Task: estimate the r2SCAN+SOC result for a (110) slab of Cu6Ag in Immm, #71 (6.3 Å film).
Answer: average DOS within approximately ±0.2 eV of the Fermi level 0.328 states/eV per atom

Q: What does HSE03+SOC give for a (101) slab of ZnBaSe2 in P4_2/m, #84 (12.8 Å film)?
A: The ionization potential is 5.8 eV.

Task: estimate the r2SCAN+SOC result for a (100) slab of AgMgBa in I4/mmm, #139 (7.1 Å film).
Answer: calculated electronic band gap 0.0 eV

Task: estimate the rMS-RPBEl result for a (10-10) slab of IrSc6Sb2 in P-62m, #189 (13.2 Å film).
Answer: WF 3.0 eV